optB86b-vdW on r2SCAN geometries gives K on Ru's site in RuAl (Pm-3m) (remark: not checked against measurements; may not be converged with the cell's size) a solution energy (against bulk K and bulk Ru) of 5.19 eV.

HSE06 on r2SCAN+rVV10 geometries gives polar o-Hf0.5Zr0.5O2 with 3.12% of the cations replaced by Sr and 1.56% of the O sites left vacant as compensation (Zr16Hf15SrO63 SQS (one configuration), (111) film strained biaxially by +3%, collective polarization reversal with role reversal of polar and spacer layers) a computed band gap (at the transition state) of 5.31 eV.

DFT (r2SCAN) predicts that substitutional Re on the Mo site next to the H interstitial in 2H-molybdenum disulfide (2H polytype, at the measured lattice, charge 0, Cs symmetry, local vibrational mode: the 2nd highest of 3, a bend or wag of H across its bond to S) has a harmonic wavenumber of 837 cm-1 and a harmonic wavenumber (D in place of the defect's H) of 599 cm-1.

DFT (r2SCAN) predicts that an O atom (bonded to 2 Ga and 2 Zn; 2.83 Å from the defect) at interstitial H (charge -1; as H on metal; nearest metals Zn at 1.7 Å, Ga at 1.9 Å, Zn at 2.1 Å, Ga at 2.4 Å and Zn at 2.9 Å) in In-Ga-Zn oxide (amorphous, 1:3:6 metal atomic ratio) (remark: such values missed their lab check; a learned potential made the glass; usually not the lowest form at this charge) has a quadrupole coupling C_Q of ¹⁷O of -3.65 MHz and a field-gradient asymmetry η of 0.72.

r2SCAN+rVV10 predicts that a C atom (bonded to O and Ni, and to Si of the surface) of intact adsorbed Ni(CO)4 on bare, unpassivated NiSi(010) (space group No. 62, Pnma setting, b shortest) (surface coverage 0.89 nm⁻²) (remark: the thin slab distorts; the surface is metastable, as it has a lower form; partly dissociated, with a bond stretched by over 18%; at best metastable, as a reacted form is lower) has a bond length C-O of 1.17 Å, a bond length C-Ni of 1.87 Å, a bond length C-Si (to the surface) of 1.98 Å and a height above the adsorbate-free surface's top heavy atom of 1.8 Å.

optB88-vdW//rev-vdW-DF2 predicts that CH3CH2I(a) → CH3CHI(a) + H(a) on the Rh(111) surface with a preadsorbed iodine density of 5.0 atoms/nm² (surface cell area 1.01 nm²) (remark: the same calculation in rev-vdW-DF2 missed its lab check on clean surfaces' barriers; the clean surface's value is doubtful) has an energy of the transition state less that on the clean surface, both relative to the gas of 1.36 eV.

PBEsol on r2SCAN+rVV10 geometries gives perovskite SrZrO3 with 1 Al substituting for Zr and 1 H interstitial per 8 formula units (most stable configuration found, fully relaxed, P1 symmetry, pseudocubic a ≤ b ≤ c) (remark: this method missed its lab check) an optical permittivity along a of 4.60, an optical permittivity along b of 4.43 and an optical permittivity along c of 4.59.

rev-vdW-DF2 gives the band of the symmetric Si-Cl stretch of Cl bonded to Si (one mode per cell) at the reacting site after the step SiCl2(g) → SiCl2* (at neighbouring atoms of two dimers in one row (bare Ge and bare Ge)) on clean, 2×1-reconstructed (001) face of silicon (cell area 2.4 nm²) (remark: not checked against measurements; the product may have lower forms) an infrared intensity (per cell, field normal to the surface) of 41 km/mol.